First-principles data

DFT (r2SCAN) predicts that Ni2PtSn (Fm-3m) has a ΔEf of -0.19 eV per atom.
r2SCAN+rVV10 gives K2SmBiSe4 (P2/m) a ΔEf of -1.49 eV per atom.
DFT (r2SCAN) predicts that rhombohedral NaTl₂SbO₆ (R3) has a ΔEf of -1.26 eV per atom.
DFT (r2SCAN) predicts that Zr2TeSe2 (C2/c) has a ΔEf of -1.34 eV per atom.
DFT (r2SCAN) gives hexagonal BaInSn (P6̄m2) a ΔEf of -0.65 eV per atom.
DFT (r2SCAN) predicts that cubic CmAg₅ (F4̄3m) has a ΔEf of -0.12 eV per atom.
DFT (r2SCAN) predicts that monoclinic Pd₂Cu₅Ag₂ (C2/m) has a ΔEf of -0.02 eV per atom.
DFT (r2SCAN) predicts that hexagonal Hf₃Pt₂AuZn₃ (P6̄2m) has a ΔEf of -0.77 eV per atom.